Calculated properties

Within r2SCAN meta-GGA, Ge on Sb's site at the Ga core of the 30° Shockley partial in GaSb in F-43m (Burgers vector 1/6⟨112⟩, line along ⟨110⟩, glide plane (111), core structure: glide set, with its core atoms paired along the line, one defect per 17.3 Å of line) is found to have a Ge nearest-neighbour distance at the dislocation core (q = -1) of 2.42 Å, a q_Löwdin(Ge) at the dislocation core, defect charge q = -1 of -0.11 e, a core-centre distance of the minimum-energy site, charge -1 of 6.8 Å and an excess Voronoi volume of its most stable site in the clean dislocation core, for charge state -1 of -2.5 %.